Computed values

the gas-phase ligand-exchange reaction ScCl3 + Al(C2H5)3 → Sc(C2H5)Cl2 + Al(C2H5)2Cl was studied in collision-limit rate theory on ωB97M-V//ωB97X-D3(BJ) (remark: not checked against measurements; no saddle was found, and the real rate may be far lower; the pair may be trapped as a complex), where its upper bound on log₁₀(k∞/k_coll) at 100 °C equals -1.9, its upper bound on log₁₀(k∞/k_coll) at 200 °C equals -1.3, its upper bound on log₁₀(k∞/k_coll) at 300 °C equals -1.0 and its upper bound on log₁₀(k∞/k_coll) at 400 °C equals -0.7.
Within RPBE + transition-state theory with r²SCAN vibrations, AlRh [Pm-3m, no. 221] (Rh-rich by 0.2 at.%) (remark: the same calculation in r2SCAN missed its lab check on diffusion in compounds; a lower path may exist) is found to have an activation energy for net-transport (non-tracer) diffusion of whole formula units at 300 °C of 2.78 eV, a common logarithm of the net-transport formula-unit diffusivity (not a tracer diffusivity) in cm²/s at 100 °C of -40.1, a common logarithm of the net-transport formula-unit diffusivity (not a tracer diffusivity) in cm²/s at 300 °C of -27.0 and a common logarithm of the net-transport formula-unit diffusivity (not a tracer diffusivity) in cm²/s at 400 °C of -23.3.
silicon substituted on the hafnium site at the 180° domain wall on (010) in ferroelectric Pca2_1 HfO2 (no sign change of the tetragonal X2⁻ mode, polar layers in register, net charge 0, defect at fractional position (0, 0, 0) of the nonpolar parent, wall area 53 Å² per defect, wall migration by the shift-inside path (O stays in its cation tetrahedron)) was studied in LDA on r²SCAN+rVV10 geometries (remark: not checked against measurements), where its domain-wall motion barrier without the defect, for the same wall area equals 0.191 eV.
a single gas-phase pair of neutral Al and Xe atoms (lowest-energy electronic state found) was studied in scalar-relativistic r²SCAN, where its highest occupied molecular orbital energy at a separation of 0.6 Å equals -2.48 eV, its highest occupied molecular orbital energy at a separation of 0.7 Å equals -3.03 eV, its highest occupied molecular orbital energy at a separation of 0.8 Å equals -3.07 eV, its highest occupied molecular orbital energy at a separation of 0.9 Å equals -2.98 eV, its highest occupied molecular orbital energy at a separation of 1 Å equals -2.84 eV and its highest occupied molecular orbital energy at a separation of 1.1 Å equals -2.71 eV.
Within r²SCAN-D4//ωB97X-D3(BJ), the gas-phase dissociative ionization e⁻ + ZrCl2(OMe)2 → ZrCl2(OMe)⁺ + OCH3 + 2 e⁻ (remark: not checked against measurements) is found to have a thermodynamic threshold energy at 0 K of 11.82 eV.
Within DFT-r2SCAN, interstitial H in amorphous In-Ga-Zn oxide (In:Ga:Zn = 4:2:3) (charge -1, as a hydroxyl whose O is bonded to Ga at 1.84 Å, Zn at 1.93 Å, with the next O 1.45 Å from H) (remark: a learned potential made the glass; this method's wavenumbers just missed their lab check) is found to have a harmonic O-H stretching frequency of 2311 1/cm, an O-H bond length of 1.039 Å and a Bader net charge on hydrogen of 0.62 e.
MeCp-precovered Ir(111) (1.2 ligands/nm²) with adsorbed H2 (A = 1.61 nm²) was studied in r²SCAN+rVV10//rev-vdW-DF2 (remark: the same calculation in rev-vdW-DF2 missed its lab check on clean surfaces; the clean surface's cell may differ in width), where its adsorption energy relative to that on the clean surface (positive = destabilized) equals -0.03 eV.
Within r²SCAN on r²SCAN+rVV10 geometries, a surface Ru atom (bonded to H, 6 Al and 4 Ru, and to C of the adsorbate; 0.1 Å above the adsorbate-free surface's top heavy atom; one of 2 alike) beside intact adsorbed NiCp2 on clean RuAl(110) slab (adsorbate coverage of 1.00 per nm²) (remark: partly dissociated, with a bond stretched by over 18%) is found to have a ground-state q_Bader(Ru) of -1.65 e and a Bader charge of Ru with the core hole (hole charge included) of -1.51 e.
Within DFT-r2SCAN, Ge [Fd-3m] (in biaxial tension in (111), equal strains in the plane, free along its normal) is found to have an energy relative to the unstrained crystal at 0.8% in-plane biaxial strain of 1.7 meV/atom, an energy relative to the unstrained crystal at 2% in-plane biaxial strain of 9.8 meV/atom, an energy relative to the unstrained crystal at 4% in-plane biaxial strain of 36.6 meV/atom, an energy relative to the unstrained crystal at 6% in-plane biaxial strain of 77.1 meV/atom, an energy relative to the unstrained crystal at 8% in-plane biaxial strain of 128.7 meV/atom and an energy relative to the unstrained crystal at 10% in-plane biaxial strain of 189.8 meV/atom.
a single gas-phase pair of neutral Sr and Sb atoms (lowest potential curve found, separated-atom asymptote set to zero) was studied in scalar-relativistic MP2 (remark: not checked against measurements), where its pair potential V(r) at r = 0.9 Å equals 371.3 eV, its pair potential V(r) at r = 1 Å equals 242.2 eV, its pair potential V(r) at r = 1.1 Å equals 163.5 eV, its pair potential V(r) at r = 1.2 Å equals 112.7 eV, its pair potential V(r) at r = 1.3 Å equals 78.18 eV and its pair potential V(r) at r = 1.4 Å equals 54.23 eV.
Within HSE06 on r²SCAN geometries, an In atom (bonded to 5 O and 1 H; to 5 O without the defect; 2.02 Å from the defect) at interstitial H (charge -1; as H on metal; nearest metals In at 1.9 Å, In at 2.0 Å, In at 2.8 Å, In at 2.8 Å and In at 3.1 Å) in amorphous In2O3 (remark: such values missed their lab check, which had only other elements; a learned potential made the glass; usually not the lowest form at this charge; includes a lasting rearrangement of the glass) is found to have a ¹¹⁵In NQCC (C_Q) of -117 MHz.
Within HSE06 on r²SCAN+rVV10 geometries, La-doped zinc-blende GaN (16.7% of cations replaced) (stress-free, Ga40La8N48 SQS supercell, one configuration) (remark: not checked against measurements) is found to have a ΔEv relative to wurtzite (anion alignment) of -0.07 eV and a conduction-band offset relative to the wurtzite phase, aligned at the anions of -0.05 eV.